Simulation summary

## surface-bound Al(CH₃) on the (0001) facet of cobalt, cell cross-section 0.85 nm^2
rev-vdW-DF2 results
remark: not checked against measurements
mean formation energy per adsorbate (1.2 per nm², against Al(s), CH4(g) and H2(g)): -0.65 eV
mean formation energy per adsorbate (3.5 per nm², against Al(s), CH4(g) and H2(g)): -0.72 eV
mean formation energy per adsorbate (4.7 per nm², against Al(s), CH4(g) and H2(g)): -0.74 eV
mean formation energy per adsorbate (5.9 per nm², against Al(s), CH4(g) and H2(g)): -0.74 eV
mean formation energy per adsorbate (7.1 per nm², against Al(s), CH4(g) and H2(g)): -0.75 eV
mean formation energy per adsorbate (8.2 per nm², against Al(s), CH4(g) and H2(g)): -0.69 eV